* α-cristobalite SiO2(101) with a single-silanol density of 4.9 nm⁻², reaction O-Ge(OEt)3* + Se(SiMe3)2 → O-Ge(OEt)2(Se(SiMe3))* + SiMe3(OEt) (ligand swap with a co-reactant; following O-H* + Ge(OEt)4 → O-Ge(OEt)3* + EtOH; the grafted Ge is bonded to one O of the surface), cell area 1.63 nm²: r2SCAN+rVV10 new Ge-Se bond length in the product 2.30 Å